DFT results

Calculations on Mn₄Fe₂Ga₃ (space group P3̄m1) with r2SCAN, from the optical spectrum yield a Drude plasma frequency of 5.50 eV.
With r²SCAN, we obtain for NaY₂RuO₆ (space group P2₁/c) a reflectance at a wavelength of 58.4 nm from time-dependent density functional theory of 6.5 %, a reflectance at a wavelength of 30.4 nm from time-dependent density functional theory of 2.57 %, an absorption length at 58.4 nm (TDDFT) of 9.1 nm and an absorption length at 30.4 nm (TDDFT) of 11.3 nm.